formula, symmetry, system, method, result
Mo₆N₇, P6₃mc, -, DFT-r2SCAN, D_calc 8.72 g/cm³; signed distance to the hull of all other phases (positive above) 128 meV per atom; E_coh 5.64 eV/atom; density of states at the Fermi energy 0.37 per eV per atom
SrLa2Sb2Se3, P4/nmm, -, r2SCAN+rVV10, D_calc 6.18 g/cm³; signed distance to the hull of all other phases (positive above) 37 meV per atom; E_coh 4.90 eV/atom; density of states at the Fermi energy 0.07 per eV per atom
Mo₅O₁₂, P2₁3, -, r2SCAN+U, D_calc 3.43 g/cm³; signed distance to the hull of all other phases (positive above) 13 meV per atom
AcAl₃, P6₃/mmc, -, DFT-r2SCAN, D_calc 5.23 g/cm³; signed distance to the hull of all other phases (positive above) -16 meV per atom; E_coh 3.98 eV/atom; density of states at the Fermi energy 0.36 per eV per atom
La₂Ni₂Se, Cmmm, -, DFT-r2SCAN, D_calc 7.21 g/cm³; signed distance to the hull of all other phases (positive above) 193 meV per atom; E_coh 4.81 eV/atom; density of states at the Fermi energy 0.65 per eV per atom
Hf₉N₈Te₈, R-3m, -, DFT-r2SCAN, D_calc 9.16 g/cm³; signed distance to the hull of all other phases (positive above) 63 meV per atom; E_coh 5.92 eV/atom; density of states at the Fermi energy 0.19 per eV per atom
LiMoO₂, R-3m, -, r2SCAN+U, D_calc 5.51 g/cm³; signed distance to the hull of all other phases (positive above) -32 meV per atom
TiSi₂P₂SeS, Pnma, -, DFT-r2SCAN, D_calc 3.15 g/cm³; signed distance to the hull of all other phases (positive above) 402 meV per atom; E_coh 4.06 eV/atom; density of states at the Fermi energy 0.22 per eV per atom
CdIn₆SnP₈, F-43m, -, r2SCAN+rVV10, D_calc 4.76 g/cm³; signed distance to the hull of all other phases (positive above) 24 meV per atom; E_coh 3.35 eV/atom
CuHgBeAlTe₄, Pc, -, r2SCAN+rVV10, D_calc 6.15 g/cm³; signed distance to the hull of all other phases (positive above) 9 meV per atom; E_coh 3.16 eV/atom
Be₄TiN₄, P2/c, spin polarisation off, DFT-r2SCAN, D_calc 3.28 g/cm³; E_coh 5.54 eV/atom
Cu₃Zr₈N₈S₆, R-3m, -, DFT-r2SCAN, D_calc 5.52 g/cm³; signed distance to the hull of all other phases (positive above) 39 meV per atom; E_coh 6.13 eV/atom; density of states at the Fermi energy 0.25 per eV per atom
InSe₃, P1, -, r2SCAN+rVV10, D_calc 5.04 g/cm³; signed distance to the hull of all other phases (positive above) 62 meV per atom; E_coh 3.03 eV/atom
NbVB2, Cmcm, -, DFT-r2SCAN, D_calc 6.72 g/cm³; signed distance to the hull of all other phases (positive above) 22 meV per atom; E_coh 6.73 eV/atom; density of states at the Fermi energy 0.24 per eV per atom
MoIn₃₁Sn₁₆Te₁₆, P2, -, r2SCAN+rVV10, D_calc 5.53 g/cm³; signed distance to the hull of all other phases (positive above) 67 meV per atom; E_coh 3.02 eV/atom; density of states at the Fermi energy 0.00 per eV per atom
Zr₃Te₈O₂₂, P-1, -, DFT-r2SCAN, D_calc 5.11 g/cm³; signed distance to the hull of all other phases (positive above) 93 meV per atom; E_coh 4.68 eV/atom